Computed values

Within DFT-PBE, a neutral hafnium-site vacancy (site 2 of 2) in Hf₃ZrO₈ (hafnium zirconium oxide) (I4̄2m, no. 121) (24-atom cell) is found to have a computed widest gap near the Fermi level of 3.743 eV and a computed gap between filled and empty levels of 0.000 eV.
NaLiNb₂O₆ (sodium lithium niobium oxide) (R3, no. 146) was studied in PW91, where its computed band gap equals 3.03 eV.
Within MS2, Si₇C (P4̄3m, no. 215) is found to have a volume of 17.3 Å³/atom.
Ag₂MgZn₃ intermetallic (Cmcm, no. 63) was studied in DFT-PBEsol, where its computed band gap equals 0.00 eV.
Within DFT-PBEsol, CsRbAgSbCl6 (F-43m) (remark: doubtful: the cell and its end members may not have kept one structure) is found to have an energy of mixing from Cs2AgSbCl6 and Rb2AgSbCl6 in the Fm-3m structure of 0.209 meV/atom.
A substitutional arsenic impurity at the selenium site (site 1 of 4) in NbMo₃S₄Se₄ (P3m1, no. 156) (1 in 12) was studied in PBE+D3(BJ), where its substitution energy equals 1.50 eV.
Al₂GaN₂As (P2₁, no. 4) was studied in DFT-PBE, where its shear modulus (Hill average) equals 72.91 GPa and its Young's modulus (Hill average) equals 184.1 GPa.
Within DFT-PBEsol, the (001) face of Al₂SiO₅ (Cmcm, no. 63) (4.5 Å film) is found to have an ionization energy of 5.25 eV.
BiSbTe₃ (P2₁/m, no. 11) was studied in r²SCAN+D3(BJ), where its formation energy equals -0.20 eV/atom.
Within DFT (r2SCAN), the (11-20) surface of Si2CGe (R3m) (5.1 Å film) is found to have a computed band gap of 0.00 eV.
FePt₃Ni₂ intermetallic (P4/mmm, no. 123) was studied in DFT-PBEsol, where its density of states within about 0.4 eV of the Fermi level equals 1.246 states/eV per atom, its spin polarisation near the Fermi level equals -32.82 % and its largest spin moment on one atom equals 2.860 μB.
The (112̄0) face of Si₃C (R3m, no. 160) (9.9 Å film) was studied in DFT-PBEsol, where its surface energy equals 0.97 J/m2.